Calculated properties

r2SCAN+rVV10//rev-vdW-DF2 run on HCOOH* decomposition to CHOH* and O* on the (211) face of rhodium carrying 1.7 acetylacetonate groups per square nanometer, 1.78 nm² cell, acac: acetylacetonate (remark: the same calculation in rev-vdW-DF2 missed its lab check on clean surfaces' barriers; the slab's lower magnetic state isn't used; the clean surface's cell may differ in width) finished: coverage-induced shift of the transition-state energy from its clean-surface value, both relative to the gas phase = 0.12 eV
rev-vdW-DF2 run on HCOOH* → COOH* + H* on Ru(10-15) at a DMBD precoverage of 1.2 nm⁻², 1.69 nm² cell, dmbd: 2,3-dimethylbutadiene (remark: this method missed its lab check on clean surfaces' barriers; the clean surface was searched harder than the layer; the clean surface's cell may differ in width; the clean surface's value is doubtful) finished: coverage-induced shift of the transition-state energy from its clean-surface value, both relative to the gas phase = 0.26 eV
RPBE//rev-vdW-DF2 run on reaction Mo(CH2CHCH2)Cp(CO)2* → Mo(cyclo[CCHCHCHCH])(CH2CHCH2)(CO)2* + H* on Mo(321) precovered with 10.8 H per nm², in-plane cell area 1.67 nm² (remark: the barrier may be too high, as the path starts above the reactants' lowest state; the barrier may be too low, as DFT didn't follow the whole path; the clean surface was searched harder than the layer) finished: coverage-induced shift of the transition-state energy from its clean-surface value, both relative to the gas phase = 2.44 eV
rev-vdW-DF2 run on CH3CHCH2* dissociation to CH2CHCH2* + H* on CO/Ir(211) with 7.3 CO species/nm², in-plane cell area 1.09 nm² (remark: this method missed its lab check on clean surfaces' barriers; the layer has a lower arrangement that the search missed; the barrier may be too high, as the path starts above the reactants' lowest state; the layer rearranges into a higher form than its reference, and a lower one may exist) finished: coverage-induced shift of the transition-state energy from its clean-surface value, both relative to the gas phase = 0.79 eV